{"compound": "Mn₃Pd₃AsP₂", "space_group": "P-6", "method": "PET-OMat-S (machine-learned potential)", "G_VRH [GPa]": 25.35, "Hill Young's modulus EH [GPa]": 69.82, "second-order elastic constant C11 [GPa]": 144.8, "second-order elastic constant C12 [GPa]": 109.8, "second-order elastic constant C13 [GPa]": 59.16, "second-order elastic constant C33 [GPa]": 125.8}